## a-SiO2 functionalized with OH at 4.1 groups/nm², C atom (in C8H18MoN2; bonded to 3 H and C; one of 6 alike) of the adsorbed product of the step O-H* + O-Mo(NtBu)2(NMe2)* → (O)2Mo(NtBu)2* + HNMe2 (earlier: Mo(NtBu)2(NMe2)2 binds at O-H and loses NMe2 as HNMe2), coverage 0.69 per nm²
r²SCAN+rVV10 results
remark: one small patch, and a learned potential made the glass; the surface is metastable, as it has a lower form; the product may have lower forms
bonded C–H distance: 1.09 Å
C-C bond distance: 1.53 Å
vertical position with respect to the top non-H surface atom prior to adsorption: 0.9 Å